Ta$_3$As$_2$ (space group No. 83) by LDA (remark: doubtful: it includes the strain energy of another functional's geometry) → heat of formation -0.44 eV/atom
Pd2AuCuSn4 (space group P-3m1) by r2SCAN → heat of formation -0.29 eV/atom
OsGaO$_4$ (space group No. 14) by PBEsol → heat of formation -1.39 eV/atom
BaPdS$_3$ (space group No. 194) by HSE06 (remark: doubtful: it includes the strain energy of another functional's geometry) → heat of formation -0.99 eV/atom
TiPtSe$_2$Te$_2$ (space group No. 156) by r2SCAN+D3(BJ) → heat of formation -0.72 eV/atom
Cd2Hg2SSe3 (space group R3m) by WC (remark: doubtful: it includes the strain energy of another functional's geometry) → heat of formation -0.42 eV/atom
InAl$_3$BN$_5$ (space group No. 8) by PBEsol → heat of formation -0.98 eV/atom
Ag$_2$CdSnSe$_3$Te (space group No. 38) by PET-OMat-S (machine-learned potential) → heat of formation -0.29 eV/atom
Ba2Au3Sn4As (space group P-4m2) by PBEsol → heat of formation -0.61 eV/atom
LiZr$_3$O$_6$ (space group No. 8) by AM05 (remark: doubtful: it includes the strain energy of another functional's geometry) → heat of formation -3.18 eV/atom
NbTi$_2$Si$_2$C$_5$ (space group No. 156) by HSE06 → heat of formation -0.08 eV/atom
Sc$_5$PSe$_4$ (space group No. 87) by WC (remark: doubtful: it includes the strain energy of another functional's geometry) → heat of formation -1.70 eV/atom
NiIn$_5$ (space group No. 51) by r2SCAN → heat of formation -0.07 eV/atom
Fe$_3$Ir$_4$Si (space group No. 139) by r2SCAN → heat of formation -0.32 eV/atom
TiWPtCu (space group Pm) by r2SCAN+rVV10 (remark: doubtful: it includes the strain energy of another functional's geometry) → heat of formation -0.24 eV/atom
PbZnBiH (space group P3m1) by PET-OMat-S (machine-learned potential) → heat of formation 0.18 eV/atom